First-principles data

[MACE-MPA-0 (machine-learned potential)] Mg4Ag3Au in Im-3m, neutral Mg-on-Ag antisite, 64-atom cell, from the pure elements: defect formation energy = 0.53 eV